GGA-PBE gives Si substituting for N (site 7 of 8) in YSc5In2N8 in R3m (1 in 24) a substitutional energy of 4.76 eV.
PET-OMat-S+D3(BJ) (machine-learned potential) gives Si substituting for Ga in a sheet of InGaSe2 (1 in 9) a substitutional energy of 1.08 eV.
r²SCAN predicts that K_Ba in PtBaP in P213 (site fraction 1/8) has a substitutional energy of 1.39 eV.
PET-OMat-S (machine-learned potential) predicts that P_S in a sheet of GeSSe (site fraction 1/12) has a substitutional energy of 1.26 eV.
GGA-PBEsol gives Si_C (site 2 of 2) in MoTiCN in P3m1 (site fraction 1/8) a substitutional energy of 2.14 eV.
AM05 predicts that Nb_Hf in OsHf in R-3m (+2% biaxial strain in the (111) plane, 1/16 doping) (remark: doubtful: it includes the strain energy of another functional's geometry) has a substitutional energy of 1.14 eV.
GGA-PBE gives Ta_Re in cubic rhenium(VI) oxide (site fraction 1/8) (remark: doubtful) a substitutional energy of -3.75 eV.
r²SCAN+D3(BJ)-ATM predicts that Cl_S (site 2 of 2) in Cd5S2SeTe2 in Cm (site fraction 1/6) (remark: doubtful: it includes the strain energy of another functional's geometry) has a substitutional energy of 0.57 eV.
PET-OMAD-S (machine-learned potential) gives P_Si (site 10 of 11) in GeSi15 in Amm2 (site fraction 1/30) a substitutional energy of 0.15 eV.
GGA-PBEsol gives F_O (next to 1 Mg and 3 Mo) in Mo3Mg2O8 in P63mc (site fraction 1/16) (remark: doubtful: the cells may differ in a second way, such as a distortion that only some of them made, so their differences needn't come from the stated change) a substitutional energy of 0.41 eV.
SevenNet-l3i5 (machine-learned potential) gives O_N (site 3 of 4) in GeSi2N4 in P21/m (site fraction 1/16) a substitutional energy of -1.18 eV.
GGA-PBEsol gives Ni_Cr in chromic fluoride in R-3c (site fraction 1/8) a substitutional energy of 3.65 eV.
MACE-MPA-0+D3(BJ) (machine-learned potential) predicts that Cl_S (site 1 of 2) in Mo4S2Se5Te in P3m1 (site fraction 1/6) has a substitutional energy of 0.39 eV.
GGA-PBE gives Y_Zr in NbZrO4 in P-4m2 (site fraction 1/4) a substitutional energy of -1.49 eV.
GGA-PBEsol predicts that Ga substituting for Ge in Ti2SiGe in Pmmm (1 in 8) has a substitutional energy of 0.12 eV.
r²SCAN predicts that Pb_Al (site 3 of 3) in Al3GaB2N6 in Cm (site fraction 1/9) (remark: doubtful: it includes the strain energy of another functional's geometry) has a substitutional energy of 8.06 eV.
PBE+D3(BJ) predicts that Al_B in hexagonal magnesium diboride (site fraction 1/16) (remark: doubtful: it includes the strain energy of another functional's geometry) has a substitutional energy of 2.80 eV.
PBE+D3(BJ) gives P_S in Pt2SSe2Te in P3m1 (site fraction 1/4) a substitutional energy of 0.13 eV.
PBE+D3(BJ) gives Bi_V in VMoS4 in P-6m2 (site fraction 1/4) a substitutional energy of 5.04 eV.
PBE+D3(BJ) gives Hg_Ag in AgNa3O in R-3m (site fraction 1/7) (remark: doubtful: it includes the strain energy of another functional's geometry) a substitutional energy of -0.62 eV.
GGA-PBEsol predicts that Ga_Al (site 2 of 4) in Al8As7Sb in C2 (site fraction 1/16) has a substitutional energy of 0.20 eV.
GGA-PBE gives Ni substituting for Co in C15 TaCo2 in Fd-3m (1 in 16) a substitutional energy of -0.04 eV.
LAK predicts that Mo_Ti in NiCoTiSi3 in R3m (biaxially strained by -1% in the ordered crystal's own (0001) plane, 1 out of 4) (remark: doubtful: it includes the strain energy of another functional's geometry) has a substitutional energy of 0.41 eV.
r²SCAN gives P substituting for O in antiperovskite Ca3PbO in Pm-3m (1 in 7) a substitutional energy of 5.12 eV.
PW91 gives Cd_In in InTi2C MAX phase (site fraction 1/8) (remark: doubtful: it includes the strain energy of another functional's geometry) a substitutional energy of 0.49 eV.
MACE-MPA-0 (machine-learned potential) predicts that O substituting for C in Ti2C in I41/amd (1 in 8) has a substitutional energy of -3.07 eV.
GGA-PBEsol predicts that Ge_P (next to 1 B) in GaB2P3 in P3m1 (site fraction 1/12) (remark: doubtful) has a substitutional energy of 1.20 eV.
r²SCAN predicts that V substituting for Zr in ZrTi3N4 in Cmmm (1 in 4) (remark: doubtful: it includes the strain energy of another functional's geometry) has a substitutional energy of 0.94 eV.
SevenNet-l3i5 (machine-learned potential) predicts that Hf substituting for Ti in C54 TiSi2 in Fddd (1 in 12) has a substitutional energy of 0.16 eV.
RPBE gives C_N (site 2 of 2) in β-tritin tetranitride in P63/m (site fraction 1/16) (remark: doubtful: it includes the strain energy of another functional's geometry) a substitutional energy of 2.18 eV.
MACE-MPA-0 (machine-learned potential) gives Na_Sr in Cd2SrAs2 in P-3m1 (biaxially strained by +1.2% in the ordered crystal's own (0001) plane, 1 out of 6) a substitutional energy of 1.79 eV.
MACE-MPA-0 (machine-learned potential) gives O_N in KCNS in Pbcm (site fraction 1/8) a substitutional energy of -2.04 eV.